## Mo2RuNi (space group P4/mmm)
BEEF-vdW results
density of states within about 0.2 eV of the Fermi level: 0.673 states/eV per atom
mean Fermi velocity: 4.909 10⁵ m/s